Calculated properties

formula & case & functional & remark & result \\
\hline
the reaction SiFCH3* → CH3* + SiF* on Pt(111) & - & rev-vdW-DF2 & not checked against measurements & reaction energy (each species adsorbed separately) -0.24 eV \\
the reaction CHCHC* → C2H2* + C* on Rh(100) & - & RPBE//rev-vdW-DF2 & not checked against measurements & reaction energy (each species adsorbed separately) -1.07 eV \\
reaction Al(acac)Cl* → AlCl* + acac* on Al-terminated NiAl(100) & acac: acetylacetonate & r2SCAN+rVV10//rev-vdW-DF2 & this method puts whole depositions too far uphill & reaction energy (each species adsorbed separately) 0.29 eV \\
HCOOH(ads) → HCO(ads) + OH(ads) on F-covered Ru(0001), initial F coverage 11.8 atoms nm⁻² & A = 1.02 nm² & optB88-vdW//rev-vdW-DF2 & not checked against measurements & reaction energy (each species adsorbed separately) 1.69 eV \\
Ni(111) with a terrace Br coverage of 1.2 nm⁻² & etch step *Ni + *Br → NiBr(g) (the Ni is an adatom, and takes Br from the terrace), cell area 0.83 nm² & rev-vdW-DF2//r2SCAN+rVV10 & not checked against measurements & reaction energy (to the adsorbed products, before desorption) -0.06 eV \\
hydroxylated bixbyite In2O3(111) surface with a bridging OH density of 3.4 nm⁻² & reaction O-H* + O-GaMe2* → (O)2GaMe* + CH4 (later ligand exchange; following O-H* + GaMe3 → O-GaMe2* + CH4; the grafted Ga is bonded to one O and one OH of the surface), surface supercell of 1.78 nm² & r2SCAN+rVV10 & not checked against measurements & reaction energy (to the separated products, at the best site found) 0.50 eV \\
cleavage of CH2CHCH* into CHCHCH* + H* on a δ-Ni2Si(100) slab (cell axes b < a < c) terminated by Ni and pre-covered by 15.3 Si per nm² & A = 1.05 nm² & rev-vdW-DF2 & not checked against measurements; the surface itself rearranges & reaction energy (each species adsorbed separately) 0.27 eV \\
cyclo[CH2CHCHCHCHCH]* → C6H6* + H* on Ir(100) & - & RPBE//rev-vdW-DF2 & not checked against measurements & reaction energy (each species adsorbed separately) -0.57 eV \\
clean stepped Si(001)-2×1 with rebonded SB steps & reaction SnH4(g) → SnH3* + H* (dissociative adsorption) at the two atoms of the upper terrace's last dimer (bare Si and bare Si), surface supercell of 4.73 nm² & RPBE//r2SCAN+rVV10 & not checked against measurements; the steps were kept buckled, though a level form with spins is lower in some methods & reaction energy (from the separated reactants to the product) -1.91 eV \\
the reaction SiBr2Cl2* → SiBr2Cl* + Cl* on Si-terminated ZrSi2(021) (axes c < a < b) & - & rev-vdW-DF2 & not checked against measurements & reaction energy (each species adsorbed separately) -1.71 eV \\
CH2OH* → CHOH* + H* on Si-terminated HfSi(210) (b < c < a) & - & rev-vdW-DF2 & not checked against measurements & reaction energy (each species adsorbed separately) -0.05 eV \\
the reaction Mo((CH3)3CN)2(N(CH3)2)2* → Mo((CH3)3CN)2(CH3NCH2)(N(CH3)2)* + H* on Mo(110) precovered with 4.6 CN per nm² & 1.75 nm² cell & optB88-vdW//rev-vdW-DF2 & this method puts whole depositions too far uphill; the surface itself rearranges; the layer rearranges into a higher form than its reference, and a lower one may exist & reaction energy (each species adsorbed separately) -0.42 eV \\
elementary step cyclo[C(CH3)CH2CH2CH2CH]* → cyclo[C(CH3)CH2CH2CHCH]* + H* on D0₂₃-type ZrAl3(110) with Al termination & - & optB88-vdW//rev-vdW-DF2 & not checked against measurements & reaction energy (each species adsorbed separately) 0.12 eV \\
elementary reaction HMe-amd* → Me-amd* + H* at the Co/Si-terminated (110) face of CoSi2 & HMe-amd: N,N'-dimethylacetamidine, Me-amd: N,N'-dimethylacetamidinate & RPBE//rev-vdW-DF2 & not checked against measurements & reaction energy (each species adsorbed separately) -0.32 eV \\
the reaction Si3H8* → SiH3SiH2* + SiH3* on Si-terminated TaSi2(10-12) precovered with 7.9 Br per nm² & 1.53 nm² cell & rev-vdW-DF2 & not checked against measurements; the surface itself rearranges; an adsorbed state may be short-lived; it may split as it lands; the layer has a lower arrangement that the search missed; may include a further rebuilding of the surface & reaction energy (each species adsorbed separately) 1.43 eV \\
bond-breaking step that turns adsorbed CH2CH into adsorbed CH2C plus hydrogen adatom on Hf/N-terminated HfN(100) & - & optB88-vdW//rev-vdW-DF2 & not checked against measurements & reaction energy (each species adsorbed separately) 0.59 eV \\
Al(acac)(CH3)2* dissociating to Al(acac)(CH3)* + CH3* at Cu(111) & acac: acetylacetonate & rev-vdW-DF2 & this method puts whole depositions too far uphill & reaction energy (each species adsorbed separately) -0.16 eV \\
Al(N(CH3)2)3(ads) + CuI(ads) → Al(N(CH3)2)3I(ads) + Cu(ads) on η2-CuAl(001) with mixed Al/Cu termination, axes b < c < a & - & r2SCAN+rVV10//rev-vdW-DF2 & this method puts whole depositions too far uphill & reaction energy (each species adsorbed separately) 0.41 eV \\
(10-10) face of AlN with no preadsorbed species & etch step *AlCl + HCl(g) → *AlCl-Cl + H (on 1 N), where Cl is shared with Al (HCl splitting its H-Cl bond; once the site has reacted with 1 HCl), in-plane cell area of 0.93 nm² & HSE06-D3(BJ)//r2SCAN+rVV10 & not checked against measurements; other bonds change too; the product isn't quite the equation's & reaction energy (from the separated reactants to the product) -2.97 eV \\
the reaction MoF3* → MoF2* + F* on Mo/Si-terminated tetragonal MoSi2(110) & - & optB88-vdW//rev-vdW-DF2 & this method puts whole depositions too far uphill & reaction energy (each species adsorbed separately) 0.11 eV \\
the reaction RuCl4* + H* → RuCl3* + HCl* on Al/Ru-terminated RuAl(110) & - & rev-vdW-DF2 & this method puts whole depositions too far uphill & reaction energy (each species adsorbed separately) 1.96 eV \\
Ge(100)-(2×1), with one H on each dimer atom & etch step (*Ge)2(*GeH)GeH + H(g) → (*Ge)(*GeH)GeH2 + *Ge• (H• breaking the Ge-Ge back bond), 1.28 nm² cell & r2SCAN+rVV10 & not checked against measurements & reaction energy (from the separated reactants to the product) -1.03 eV \\
clean InP (110) & reaction Te (adatom) + P (top layer) → Te (top layer) + P (adatom) (an adatom's exchange into the top layer), surface supercell of 1.47 nm² & HSE06-D3(BJ)//r2SCAN+rVV10 & not checked against measurements & reaction energy 0.33 eV \\
the reaction SiI2N(CH3)2* → N(CH3)2* + SiI2* on Si/Ti-terminated C54-TiSi2(131) (axes a < b < c) & - & optB88-vdW//rev-vdW-DF2 & not checked against measurements; an adsorbate has partly split & reaction energy (each species adsorbed separately) 0.15 eV \\